Calculations on Ba2SiSe5 (Cm, monoclinic) with MS-B86bl yield a calculated bandgap energy of 1.53 eV. With r2SCAN0, we obtain for Sc5GaN6 (P2/m, monoclinic) a calculated bandgap energy of 2.30 eV. Calculations on FePdPt2 (P4/mmm, tetragonal) with LDA yield a calculated bandgap energy of 0.00 eV. Calculations on FrNa2AsS4 (I-42m) with HSE06 yield a calculated bandgap energy of 3.26 eV. Calculations on ordered In0.4Al0.6N (R3m, rhombohedral) (+1% biaxial strain in the (0001) plane) with HSE06 yield a calculated bandgap energy of 2.13 eV. Calculations on ordered SrGa1.5Al0.5 (P-6m2, hexagonal) with r2SCAN+SOC yield a calculated bandgap energy of 0.00 eV. With r2SCAN, we obtain for SrCu (R-3m, rhombohedral) (-1% uniaxial strain along [0001]) a calculated bandgap energy of 0.00 eV. Calculations on CaB2S4 (Cccm, orthorhombic) with HSE06 yield a calculated bandgap energy of 3.28 eV.